Relaxed structures from a DFT study of these cases:
- an O vacancy with added F near the interface of Al2O3 on Ge(001)
- an O vacancy near the interface of Al2O3 on Ge(001)

They can include metastable forms and reference structures, such as a clean host or a free molecule. Learned potentials proposed many of the starting structures, and made any amorphous part.

A periodic cell (Al52FGe96H4O90, charge -1), relaxed in r2SCAN:
243
Lattice="11.3521 0 0 0 11.3521 0 0.9681 0.4424 29.8057" pbc="T T T"
O 8.549 8.736 0.113
Ge 2.083 1.915 0.489
Ge 4.407 4.207 0.472
Ge 5.019 10.577 0.456
Ge 7.5 1.421 0.703
Ge 10.601 4.856 0.758
Ge 1.081 6.506 0.873
Ge 7.473 7.449 0.855
Ge 9.911 9.707 0.892
Ge 3.353 0.311 1.916
Ge 5.988 2.93 1.927
Ge 0.321 3.001 1.906
Ge 3.101 5.712 1.973
Ge 5.839 8.798 1.998
Ge 8.855 5.847 2.117
Ge 0.266 8.468 2.087
Ge 8.787 0.05 2.205
Ge 1.769 10.115 3.237
Ge 4.479 7.244 3.346
Ge 10.298 1.545 3.395
Ge 7.346 4.405 3.384
Ge 4.642 1.594 3.512
Ge 1.772 4.28 3.472
Ge 10.2 7.232 3.632
Ge 7.342 9.999 3.56
Ge 0.373 0.129 4.791
Ge 8.814 2.971 4.789
Ge 5.945 5.851 4.797
Ge 3.094 8.676 4.776
Ge 5.989 0.131 4.923
Ge 3.172 2.936 4.925
Ge 0.325 5.735 4.871
Ge 8.779 8.643 4.988
Ge 1.706 7.236 6.245
Ge 1.741 1.513 6.303
Ge 7.427 1.564 6.283
Ge 4.567 4.426 6.269
Ge 10.226 4.358 6.263
Ge 7.353 7.198 6.32
Ge 4.528 10.05 6.254
Ge 10.261 10.104 6.265
Ge 8.848 0.156 7.702
Ge 0.288 2.951 7.682
Ge 5.987 2.992 7.678
Ge 3.138 5.833 7.677
Ge 8.816 5.78 7.686
Ge 0.284 8.642 7.675
Ge 5.943 8.654 7.693
Ge 3.15 11.449 7.707
Ge 4.57 1.548 9.105
Ge 10.245 1.564 9.134
Ge 1.71 4.396 9.093
Ge 7.415 4.376 9.108
Ge 4.542 7.241 9.107
Ge 10.215 7.221 9.116
Ge 1.709 10.048 9.091
Ge 7.39 10.076 9.098
Ge 6.013 0.165 10.547
Ge 3.1 2.937 10.511
Ge 8.81 2.966 10.544
Ge 5.997 5.826 10.471
Ge 11.656 5.814 10.542
Ge 3.106 8.641 10.505
Ge 8.787 8.646 10.53
Ge 11.68 11.488 10.501
Ge 4.565 4.396 11.821
Ge 4.515 10.08 11.876
Ge 10.229 10.114 11.882
Ge 1.693 1.52 12.001
Ge 7.439 1.566 12.021
Ge 10.253 4.355 11.952
Ge 7.357 7.216 11.961
Ge 1.705 7.271 11.975
Ge 5.936 3.048 13.312
Ge 3.185 5.784 13.258
Ge 8.836 5.79 13.335
Ge 5.875 8.672 13.308
Ge 11.623 8.766 13.346
Ge 11.558 2.87 13.445
Ge 3.14 11.43 13.395
Ge 8.953 11.515 13.413
Ge 1.802 4.317 14.628
Ge 7.364 10.092 14.607
Ge 4.652 1.492 14.723
Ge 10.204 7.319 14.699
Ge 7.443 4.344 14.778
Ge 4.477 7.218 14.763
Ge 1.626 10.156 14.913
Ge 10.12 1.645 15.131
Ge 11.777 5.884 15.838
Ge 6.453 0.496 15.977
Ge 6.271 6.085 16.006
Ge 8.562 8.586 16.046
Ge 3.104 2.795 16.085
Ge 2.768 8.37 16.15
Ge 7.92 2.489 16.361
Ge 0.54 0.456 16.544
O 7.49 7.243 16.669
O 1.528 7.037 16.832
H 11.036 5.186 16.99
O 1.752 1.916 17.061
O 6.373 3.164 17.34
O 3.592 9.199 17.411
O 9.09 9.511 17.4
H 5.956 11.554 17.383
O 3.575 3.552 17.62
O 5.773 5.871 17.729
O 8.693 2.325 18.041
O 11.636 11.051 18.067
O 6.469 9.152 18.206
Al 5.236 4.228 18.374
Al 1.8 3.127 18.551
Al 1.009 6.775 18.612
Al 6.541 7.357 18.63
Al 4.762 9.234 18.669
O 1.638 5.056 18.783
Al 7.05 2.426 18.956
O 11.377 3.037 18.972
Al 8.322 9.377 19.008
O 1.232 8.39 19.103
O 5.783 1.289 19.154
O 10.759 6.225 19.342
O 8.113 7.583 19.422
Al 11.655 9.824 19.367
Al 9.837 2.211 19.547
O 4.967 7.731 19.547
O 6.594 3.955 19.696
O 4.337 4.771 19.789
O 10.041 9.173 19.85
O 4.435 10.489 19.859
Al 11.179 4.571 20.016
O 7.686 10.674 20.055
O 2.474 2.985 20.192
Al 6.009 11.337 20.208
O 8.081 1.913 20.346
Al 2.677 4.885 20.292
Al 9.786 7.443 20.343
O 10.213 0.703 20.575
O 1.317 10.767 20.646
O 9.735 3.757 20.663
O 2.837 6.574 20.925
Al 3.064 10.562 21.017
Al 5.627 4.459 21.095
Al 4.424 7.437 21.231
O 1.034 4.909 21.284
Al 8.479 0.341 21.389
O 5.807 6.18 21.42
Al 8.377 3.153 21.606
Al 11.579 0.454 21.663
O 11.185 7.382 21.732
O 8.811 6.951 21.832
Al 2.678 2.417 21.868
Al 1.377 6.558 21.924
O 3.451 9.076 21.851
O 3.437 0.717 21.973
O 6.272 11.629 21.966
O 4.526 3.418 22.057
O 6.343 8.581 22.137
Al 7.096 7.026 22.232
O 0.922 1.922 22.313
O 7.231 4.228 22.361
O 8.782 1.719 22.586
O 8.489 10.397 22.738
Al 4.884 0.617 23.036
F 4.248 7.185 23.01
Al 10.058 7.11 23.074
Al 6.773 9.892 23.182
O 11.259 10.887 23.157
O 2.552 3.253 23.495
O 1.722 6.64 23.587
Al 3.852 8.93 23.598
Al 4.269 3.523 23.812
O 5.074 10.372 23.784
O 7.331 6.497 23.95
Al 9.766 10.279 24.028
Al 0.879 2.683 24.053
Al 7.061 4.641 24.116
O 9.975 8.455 24.196
O 4.819 1.868 24.283
Al 8.822 1.872 24.297
O 10.381 5.796 24.273
O 10.258 2.918 24.46
O 5.246 4.898 24.529
O 2.54 9.896 24.518
O 7.327 2.797 24.61
Al 1.066 10.858 24.557
Al 12.136 5.905 24.762
O 7.133 9.156 24.915
O 1.3 1.2 25.011
O 8.999 11.619 25.032
O 4.335 8.168 25.123
O 0.891 4.217 25.195
Al 9.899 4.415 25.429
Al 7.665 7.489 25.393
Al 4.876 6.528 25.512
O 11.157 10.079 25.572
O 8.117 4.748 25.698
Al 5.1 1.434 26.029
Al 10.736 8.262 25.966
Al 3.518 9.742 26.104
O 12.052 6.977 26.173
O 6.548 11.738 26.231
O 3.718 11.736 26.318
Al 7.238 3.267 26.359
O 9.063 7.645 26.445
Al 6.449 9.97 26.394
O 6.372 6.915 26.521
O 2.807 2.981 26.612
Al 2.131 1.318 26.687
O 3.798 5.86 26.737
O 5.551 2.998 26.81
Al 8.371 11.725 26.768
O 8.453 2.197 26.989
Al 0.945 3.788 26.955
O 10.466 4.06 27.068
O 2.734 8.508 27.123
O 4.973 9.588 27.214
O 1.609 10.986 27.228
Al 2.181 6.779 27.335
O 7.951 9.993 27.392
Al 11.238 10.613 27.447
O 11.944 2.141 27.48
Al 3.578 4.234 27.526
O 9.955 0.429 27.607
O 10.726 8.93 27.678
Al 10.144 2.295 27.784
O 1.854 5 27.854
Al 9.003 8.674 27.979
Al 6.387 6.835 28.326
Al 3.878 8.629 28.559
O 6.264 5.172 28.876
O 7.999 7.473 28.93
H 5.518 10.536 28.912
Al 2.141 10.987 28.934
O 2.685 1.301 28.965
O 2.564 7.25 29.046
H 11.026 5.068 29.166
O 5.226 7.733 29.19
O 11.767 10.821 29.34
O 4.006 3.713 29.354
O 9.637 2.61 29.47
O 3.24 9.889 29.609
O 7.32 0.753 29.699

A periodic cell (Al52FGe96H4O90, charge -1), relaxed in r2SCAN:
243
Lattice="11.3521 0 0 0 11.3521 0 0.9681 0.4424 29.8057" pbc="T T T"
O 8.48 8.736 0.083
Ge 4.984 10.608 0.28
Ge 4.396 4.198 0.461
Ge 2.08 1.9 0.564
Ge 7.506 1.439 0.7
Ge 10.537 4.847 0.795
Ge 1.003 6.505 0.873
Ge 7.373 7.489 0.867
Ge 9.844 9.696 0.877
Ge 5.974 2.931 1.934
Ge 0.293 3.006 1.936
Ge 3.076 5.731 1.931
Ge 3.398 0.286 1.956
Ge 5.749 8.879 2.008
Ge 8.792 5.886 2.12
Ge 0.223 8.481 2.094
Ge 8.76 0.055 2.214
Ge 1.743 10.145 3.243
Ge 4.465 7.253 3.339
Ge 10.275 1.543 3.411
Ge 7.315 4.419 3.391
Ge 4.609 1.629 3.54
Ge 1.755 4.312 3.467
Ge 10.16 7.251 3.639
Ge 7.316 9.996 3.565
Ge 0.349 0.133 4.808
Ge 8.79 2.981 4.789
Ge 5.911 5.857 4.804
Ge 3.07 8.683 4.766
Ge 5.975 0.152 4.919
Ge 3.156 2.987 4.942
Ge 0.304 5.761 4.866
Ge 8.764 8.667 5.006
Ge 1.69 7.255 6.245
Ge 4.514 10.062 6.241
Ge 1.73 1.534 6.297
Ge 7.41 1.576 6.287
Ge 10.213 4.37 6.254
Ge 4.551 4.451 6.297
Ge 7.334 7.21 6.316
Ge 10.247 10.117 6.287
Ge 3.145 0.115 7.697
Ge 8.836 0.176 7.707
Ge 0.28 2.968 7.676
Ge 5.977 3.004 7.684
Ge 8.806 5.794 7.678
Ge 3.124 5.864 7.685
Ge 0.28 8.657 7.684
Ge 5.932 8.672 7.686
Ge 4.566 1.558 9.105
Ge 10.243 1.58 9.131
Ge 1.703 4.413 9.088
Ge 7.414 4.388 9.104
Ge 10.21 7.229 9.112
Ge 4.533 7.267 9.107
Ge 1.713 10.065 9.086
Ge 7.384 10.091 9.094
Ge 6.013 0.178 10.544
Ge 11.688 0.155 10.491
Ge 3.097 2.955 10.502
Ge 8.815 2.981 10.539
Ge 5.995 5.845 10.455
Ge 11.657 5.829 10.54
Ge 3.108 8.666 10.509
Ge 8.791 8.663 10.52
Ge 4.567 4.415 11.805
Ge 10.262 4.366 11.947
Ge 7.357 7.234 11.94
Ge 4.52 10.099 11.878
Ge 10.252 10.12 11.867
Ge 1.698 1.539 11.995
Ge 7.45 1.576 12.011
Ge 1.711 7.286 11.972
Ge 5.945 3.069 13.285
Ge 3.194 5.799 13.253
Ge 8.841 5.811 13.304
Ge 5.885 8.686 13.294
Ge 11.642 8.784 13.349
Ge 11.572 2.885 13.446
Ge 3.153 11.457 13.388
Ge 8.978 11.517 13.391
Ge 1.82 4.331 14.632
Ge 7.385 10.1 14.579
Ge 4.675 1.517 14.703
Ge 7.461 4.36 14.739
Ge 10.208 7.325 14.676
Ge 4.498 7.229 14.755
Ge 1.665 10.172 14.915
Ge 10.156 1.626 15.12
Ge 11.778 5.899 15.823
Ge 6.491 0.522 15.928
Ge 6.284 6.078 15.991
Ge 8.575 8.588 16.025
Ge 3.132 2.807 16.082
Ge 2.801 8.381 16.156
Ge 7.988 2.511 16.293
Ge 0.595 0.449 16.565
O 7.514 7.231 16.681
O 1.501 7.087 16.818
H 11.055 5.206 16.991
O 1.803 1.919 17.077
O 6.447 3.288 17.299
H 5.975 11.48 17.291
O 9.129 9.505 17.378
O 3.585 9.121 17.496
O 3.599 3.576 17.625
O 5.755 5.908 17.717
O 8.768 2.404 17.969
O 11.748 11.008 18.085
O 6.476 9.148 18.157
Al 5.259 4.259 18.365
Al 1.872 3.166 18.55
Al 1.013 6.794 18.581
Al 6.616 7.37 18.55
Al 4.801 9.186 18.704
O 1.705 5.121 18.804
O 5.844 1.346 18.94
Al 7.122 2.508 18.873
O 11.444 3.092 18.939
Al 8.383 9.389 18.986
O 1.301 8.349 19.204
O 10.775 6.243 19.32
O 8.152 7.599 19.41
Al 11.726 9.801 19.4
Al 9.909 2.24 19.497
O 5.094 7.705 19.618
O 6.621 3.993 19.7
O 4.364 4.752 19.82
O 10.086 9.171 19.845
O 4.496 10.453 19.91
Al 11.242 4.611 19.998
O 7.687 10.692 19.971
Al 6.034 11.435 20.038
O 8.179 1.985 20.243
O 2.489 3.028 20.217
Al 2.715 4.951 20.331
Al 9.808 7.443 20.337
O 10.262 0.717 20.501
O 9.824 3.788 20.659
O 1.379 10.698 20.725
Al 5.619 4.385 21.11
O 2.988 6.586 21.108
Al 3.143 10.492 21.113
Al 8.369 0.41 21.326
O 1.081 4.987 21.272
Al 4.569 7.503 21.308
Al 11.568 0.429 21.637
O 6.424 0.729 21.644
Al 8.459 3.166 21.56
O 5.632 6.057 21.71
O 11.197 7.387 21.746
Al 2.661 2.362 21.847
O 8.81 6.913 21.824
O 3.493 0.72 21.923
Al 1.429 6.618 21.955
O 3.582 9 22.049
O 4.649 3.214 22.072
O 6.276 8.368 22.164
O 0.939 1.872 22.327
O 7.324 4.25 22.331
Al 7.107 6.821 22.277
O 8.847 1.719 22.53
O 8.436 10.37 22.628
Al 5.098 0.883 22.776
Al 10.066 7.074 23.069
O 11.198 10.884 23.139
Al 6.86 9.694 23.151
O 5.324 10.568 23.316
O 2.564 3.259 23.452
O 1.74 6.627 23.621
Al 4.28 3.433 23.803
Al 4.027 9.359 23.784
Al 9.703 10.232 23.945
O 7.375 6.38 23.985
Al 0.886 2.674 24.056
Al 7.127 4.524 24.105
F 4.395 7.29 24.155
O 9.965 8.435 24.176
O 4.828 1.813 24.269
Al 8.863 1.813 24.253
O 10.382 5.765 24.268
O 10.282 2.878 24.435
O 5.312 4.728 24.519
O 2.521 10.037 24.533
Al 0.998 10.894 24.529
O 7.364 2.721 24.561
Al 12.133 5.885 24.765
O 7.223 9.058 24.81
O 1.287 1.208 25.046
O 8.984 11.547 24.966
O 0.878 4.196 25.204
Al 9.921 4.364 25.421
Al 7.678 7.424 25.389
O 4.748 9.393 25.386
Al 4.926 6.244 25.452
O 11.198 10.038 25.584
O 8.134 4.662 25.7
Al 5.142 1.405 25.993
Al 10.707 8.239 25.959
O 12.039 6.978 26.16
Al 6.238 9.86 26.244
O 6.509 11.636 26.163
Al 7.271 3.179 26.339
Al 3.331 10.036 26.284
O 3.709 0.5 26.424
O 9.058 7.556 26.443
O 6.285 6.929 26.466
O 2.744 3.009 26.665
O 3.761 5.8 26.679
Al 8.317 11.593 26.709
Al 2.109 1.344 26.751
O 5.606 2.926 26.778
O 8.458 2.081 26.932
Al 0.911 3.757 26.98
O 2.909 8.427 27.007
O 10.447 3.989 27.06
Al 2.148 6.785 27.298
O 7.839 9.875 27.279
O 1.698 10.884 27.251
Al 11.245 10.547 27.441
O 11.916 2.078 27.49
Al 3.475 4.257 27.605
O 9.924 11.677 27.552
O 10.674 8.888 27.666
O 4.958 9.769 27.653
Al 10.109 2.197 27.767
O 1.793 5.025 27.86
Al 8.937 8.641 27.961
Al 6.323 6.79 28.314
H 5.222 10.393 28.377
Al 3.766 8.557 28.634
O 6.243 5.117 28.828
O 7.898 7.48 28.925
O 2.618 1.299 29.028
O 2.359 7.332 29.006
Al 2.095 10.992 29.03
H 10.986 5.051 29.196
O 5.07 7.557 29.169
O 11.713 10.801 29.306
O 9.655 2.577 29.442
O 3.96 3.717 29.363
O 7.354 0.792 29.67
O 3.147 9.837 29.666

A periodic cell (Al52FGe96H4O90, charge -1), relaxed in HSE06:
243
Lattice="11.3521 0 0 0 11.3521 0 0.9681 0.4424 29.8057" pbc="T T T"
O 8.543 8.718 0.092
Ge 4.999 10.548 0.431
Ge 4.406 4.227 0.502
Ge 2.067 1.945 0.563
Ge 7.478 1.407 0.672
Ge 10.597 4.865 0.744
Ge 1.065 6.543 0.826
Ge 7.45 7.431 0.772
Ge 9.882 9.685 0.855
Ge 3.354 0.301 1.914
Ge 5.981 2.922 1.921
Ge 0.31 3.036 1.945
Ge 3.079 5.74 1.954
Ge 5.838 8.778 1.963
Ge 8.83 5.852 2.08
Ge 0.235 8.472 2.088
Ge 8.788 0.056 2.171
Ge 1.756 10.117 3.229
Ge 4.47 7.253 3.33
Ge 10.286 1.549 3.388
Ge 7.34 4.403 3.366
Ge 4.643 1.588 3.508
Ge 1.765 4.318 3.476
Ge 7.337 9.997 3.523
Ge 10.171 7.222 3.615
Ge 0.364 0.133 4.781
Ge 8.803 2.974 4.779
Ge 5.935 5.852 4.777
Ge 3.088 8.681 4.764
Ge 5.993 0.124 4.907
Ge 3.167 2.946 4.908
Ge 0.31 5.751 4.87
Ge 8.765 8.649 4.967
Ge 1.697 7.247 6.236
Ge 4.524 10.053 6.242
Ge 10.251 10.104 6.249
Ge 1.735 1.522 6.288
Ge 7.421 1.564 6.272
Ge 4.563 4.429 6.257
Ge 10.217 4.36 6.254
Ge 7.342 7.201 6.303
Ge 8.843 0.157 7.69
Ge 0.282 2.956 7.672
Ge 5.98 2.992 7.667
Ge 3.129 5.836 7.662
Ge 8.807 5.785 7.673
Ge 0.274 8.648 7.667
Ge 5.936 8.656 7.681
Ge 3.147 11.457 7.692
Ge 4.565 1.551 9.098
Ge 10.239 1.566 9.123
Ge 1.704 4.4 9.084
Ge 7.41 4.377 9.096
Ge 4.53 7.244 9.094
Ge 10.208 7.222 9.107
Ge 1.701 10.056 9.075
Ge 7.387 10.077 9.087
Ge 6.012 0.167 10.537
Ge 3.093 2.94 10.503
Ge 8.805 2.966 10.534
Ge 5.987 5.827 10.453
Ge 11.649 5.815 10.536
Ge 3.093 8.644 10.491
Ge 8.783 8.648 10.524
Ge 11.678 11.494 10.491
Ge 4.563 4.396 11.81
Ge 10.253 4.347 11.948
Ge 7.344 7.215 11.945
Ge 4.505 10.085 11.857
Ge 10.23 10.118 11.872
Ge 1.688 1.525 11.996
Ge 7.437 1.567 12.016
Ge 1.697 7.274 11.97
Ge 3.179 5.781 13.246
Ge 5.93 3.049 13.306
Ge 8.822 5.783 13.314
Ge 5.856 8.67 13.285
Ge 11.624 8.776 13.344
Ge 3.145 11.44 13.382
Ge 8.96 11.522 13.407
Ge 11.554 2.862 13.452
Ge 1.808 4.313 14.627
Ge 7.346 10.1 14.566
Ge 4.643 1.506 14.726
Ge 10.181 7.317 14.667
Ge 7.439 4.34 14.772
Ge 4.47 7.213 14.751
Ge 1.645 10.169 14.905
Ge 10.122 1.635 15.154
Ge 11.762 5.89 15.8
Ge 6.46 0.505 15.96
Ge 6.258 6.074 16.002
Ge 8.529 8.581 15.998
Ge 3.101 2.8 16.119
Ge 2.766 8.367 16.143
Ge 7.911 2.505 16.379
Ge 0.582 0.458 16.56
O 7.473 7.242 16.651
O 1.482 7.074 16.781
H 11.052 5.203 16.981
O 1.76 1.935 17.088
O 9.043 9.541 17.323
H 5.957 11.511 17.348
O 6.38 3.178 17.36
O 3.581 9.122 17.448
O 3.581 3.56 17.649
O 5.774 5.873 17.725
O 8.704 2.357 18.04
O 11.741 10.977 18.049
O 6.445 9.144 18.173
Al 5.242 4.245 18.415
Al 0.956 6.753 18.545
Al 1.836 3.208 18.588
Al 6.567 7.364 18.584
Al 4.759 9.181 18.687
O 1.723 5.132 18.794
Al 8.339 9.388 18.95
Al 7.051 2.427 18.967
O 11.401 3.107 18.972
O 5.794 1.271 19.146
O 1.284 8.31 19.146
O 10.705 6.201 19.241
O 8.11 7.6 19.405
Al 11.703 9.764 19.358
Al 9.864 2.239 19.544
O 5.039 7.701 19.596
O 6.575 3.945 19.722
O 10.041 9.191 19.721
O 4.358 4.802 19.837
O 4.445 10.422 19.899
Al 11.16 4.62 20.025
O 7.694 10.665 20.009
O 2.461 3.065 20.247
Al 6.018 11.312 20.181
O 8.108 1.903 20.329
Al 9.772 7.468 20.301
Al 2.712 4.97 20.366
O 10.256 0.703 20.534
O 9.762 3.741 20.688
O 1.36 10.685 20.675
Al 3.104 10.496 21.082
Al 5.628 4.427 21.155
O 1.033 5.094 21.233
O 3.027 6.578 21.222
Al 4.626 7.521 21.327
Al 8.508 11.664 21.336
O 11.184 7.56 21.451
Al 11.606 0.422 21.636
Al 8.407 3.108 21.622
O 5.756 6.131 21.647
Al 1.37 6.788 21.78
Al 2.704 2.395 21.877
O 8.917 6.951 21.858
O 6.28 11.575 21.934
O 3.463 0.673 21.991
O 3.545 9.027 22.003
O 4.528 3.333 22.074
O 6.285 8.475 22.104
O 0.952 1.874 22.299
O 7.234 4.167 22.337
Al 7.199 6.949 22.27
O 8.804 1.649 22.559
O 8.492 10.329 22.647
Al 4.94 0.641 23.027
Al 10.396 7.113 23.046
Al 6.785 9.828 23.12
O 11.282 10.866 23.14
O 1.041 7.032 23.438
O 2.529 3.226 23.487
Al 4.242 3.479 23.832
Al 3.895 9.116 23.757
O 5.157 10.411 23.822
O 7.374 6.388 23.932
Al 9.763 10.212 23.933
Al 0.853 2.656 24.047
Al 7.098 4.569 24.11
O 10.034 8.455 24.15
O 4.807 1.837 24.303
Al 8.856 1.802 24.278
O 10.429 5.757 24.266
O 10.285 2.836 24.403
O 4.463 7.652 24.382
O 5.288 4.749 24.544
Al 1.057 10.879 24.549
O 7.362 2.719 24.558
O 2.623 10.028 24.642
Al 0.988 5.891 24.725
F 2.79 5.714 24.839
O 7.14 9.084 24.818
O 1.323 1.201 25.035
O 9.041 11.523 24.965
O 12.144 4.167 25.182
Al 7.61 7.399 25.344
Al 10.005 4.392 25.359
Al 4.703 6.292 25.424
O 11.265 10.025 25.585
O 8.183 4.662 25.653
Al 10.737 8.182 25.891
Al 5.199 1.451 26.036
O 6.592 11.691 26.142
O 12.067 6.95 26.155
Al 7.336 3.204 26.307
Al 6.428 9.937 26.253
O 6.3 6.874 26.441
O 9.036 7.594 26.357
Al 3.26 10.134 26.376
O 3.735 0.574 26.46
Al 2.129 1.426 26.717
O 2.782 3.087 26.678
Al 8.415 11.631 26.696
O 5.707 2.925 26.835
O 8.529 2.089 26.885
Al 0.905 3.811 26.951
O 3.938 5.909 27.018
O 2.795 8.48 26.967
O 4.894 9.608 26.977
O 10.444 4.003 27.056
O 1.712 10.954 27.229
Al 2.167 6.808 27.292
O 7.919 9.934 27.303
Al 11.274 10.514 27.405
O 11.956 2.133 27.477
O 10.69 8.857 27.622
O 10.004 11.699 27.552
Al 10.15 2.236 27.736
Al 3.458 4.333 27.665
O 1.774 5.064 27.861
Al 8.963 8.606 27.861
Al 6.322 6.796 28.232
Al 3.884 8.6 28.446
O 6.294 5.195 28.95
O 7.972 7.457 28.866
H 5.532 10.518 28.876
O 2.493 7.356 28.997
Al 2.134 11.026 28.989
O 2.579 1.346 29.063
O 5.242 7.782 29.108
H 10.998 5.007 29.174
O 11.775 10.73 29.288
O 9.605 2.548 29.41
O 3.962 3.746 29.417
O 3.304 9.918 29.462
O 7.293 0.731 29.718
